Computed values

LaAgTe2 (R-3m) by r2SCAN+rVV10 => D_calc 6.69 g/cm³, formation energy with respect to competing phases 127 meV per atom, cohesive energy 4.18 eV per atom
Mg5Pt6Tl (P4/mmm) by DFT-r2SCAN => D_calc 12.90 g/cm³, cohesive energy 4.46 eV per atom, electronic density of states at the Fermi level N(E_F) 0.232 per eV per atom
Ir3Be2Si (P-3m1) by DFT-r2SCAN => D_calc 15.01 g/cm³, formation energy with respect to competing phases -25 meV per atom, cohesive energy 6.36 eV per atom, electronic density of states at the Fermi level N(E_F) 0.14 per eV per atom
Pa2Ni9P (R3m) by DFT-r2SCAN => D_calc 10.91 g/cm³, formation energy with respect to competing phases 47 meV per atom, cohesive energy 5.29 eV per atom, electronic density of states at the Fermi level N(E_F) 0.70 per eV per atom
Ba2NiTiO6 (R3m) by DFT-r2SCAN => D_calc 6.14 g/cm³, formation energy with respect to competing phases 11 meV per atom, cohesive energy 5.72 eV per atom
Cu16Be16H (I4/mmm), spin-paired calculation by DFT-r2SCAN => D_calc 6.23 g/cm³, cohesive energy 3.88 eV per atom, electronic density of states at the Fermi level N(E_F) 0.229 per eV per atom
D022 TaGa3 by DFT-r2SCAN => D_calc 10.41 g/cm³, formation energy with respect to competing phases 5 meV per atom, cohesive energy 4.32 eV per atom, electronic density of states at the Fermi level N(E_F) 0.16 per eV per atom
hexagonal yttrium oxysulfide (P-3m1) by DFT-r2SCAN => D_calc 4.88 g/cm³, formation energy with respect to competing phases -103 meV per atom, cohesive energy 6.88 eV per atom; vs experiment: density = 4.86 g/cm³ (trigonal, 293 K)
TaNbSi (Pnma) by DFT-r2SCAN => D_calc 10.24 g/cm³, formation energy with respect to competing phases 57 meV per atom, cohesive energy 6.95 eV per atom, electronic density of states at the Fermi level N(E_F) 0.34 per eV per atom
NbP (P63/mmc) by DFT-r2SCAN => D_calc 6.44 g/cm³, formation energy with respect to competing phases 73 meV per atom, cohesive energy 5.94 eV per atom, electronic density of states at the Fermi level N(E_F) 0.48 per eV per atom; vs experiment: NbP (tetragonal, I41md): density = 6.5 g/cm³ (298 K)
LaN (lanthanum nitride) (F-43m) by DFT-r2SCAN => D_calc 5.77 g/cm³, cohesive energy 5.80 eV per atom; vs experiment: LaN (Fm-3m): density = 6.73 g/cm³, cohesive energy = 1205 kJ/mol (heats of formation)
Zn2Ti5N4 (R-3m), spin-paired calculation by DFT-r2SCAN => D_calc 5.71 g/cm³, cohesive energy 5.60 eV per atom, electronic density of states at the Fermi level N(E_F) 0.512 per eV per atom
Fe6Sn23 (Fm-3m) by DFT-r2SCAN => D_calc 7.62 g/cm³, formation energy with respect to competing phases 239 meV per atom, cohesive energy 3.31 eV per atom, electronic density of states at the Fermi level N(E_F) 0.55 per eV per atom
Cu14MgHg6In13BS35 (P1) by r2SCANh => D_calc 5.24 g/cm³, formation energy with respect to competing phases 26 meV per atom
V8S7 (Pm) by DFT-r2SCAN => D_calc 4.35 g/cm³, formation energy with respect to competing phases 116 meV per atom, cohesive energy 4.99 eV per atom
Ti6Re2Os3Hg5 (Pmmm) by r2SCAN+rVV10 => D_calc 13.07 g/cm³, formation energy with respect to competing phases 51 meV per atom, cohesive energy 5.08 eV per atom, electronic density of states at the Fermi level N(E_F) 0.55 per eV per atom
RbCrO2 (R-3m) by DFT-r2SCAN => D_calc 5.43 g/cm³, formation energy with respect to competing phases 44 meV per atom, cohesive energy 4.50 eV per atom
IrTa3Sb12O32 (P1) by DFT-r2SCAN => D_calc 7.11 g/cm³, cohesive energy 4.92 eV per atom
AgAl(CO3)(OH)2 (Imma) by r2SCAN+rVV10 => D_calc 3.85 g/cm³, formation energy with respect to competing phases 7 meV per atom, cohesive energy 5.01 eV per atom
La2AgPO2 (P63/mmc) by DFT-r2SCAN => D_calc 6.49 g/cm³, formation energy with respect to competing phases 23 meV per atom, cohesive energy 5.76 eV per atom
Ba4Zn4Ge19 (R3c) by SCAN => D_calc 5.87 g/cm³
V4Os (P42/m) by DFT-r2SCAN => D_calc 9.73 g/cm³, formation energy with respect to competing phases 65 meV per atom, cohesive energy 5.66 eV per atom, electronic density of states at the Fermi level N(E_F) 0.91 per eV per atom
Zr3TeO8 (P21/c) by DFT-r2SCAN => D_calc 5.80 g/cm³, formation energy with respect to competing phases 26 meV per atom, cohesive energy 6.56 eV per atom
Fe5Co4Ge (Cmmm) by DFT-r2SCAN => D_calc 8.44 g/cm³, formation energy with respect to competing phases 11 meV per atom, cohesive energy 4.79 eV per atom, electronic density of states at the Fermi level N(E_F) 0.29 per eV per atom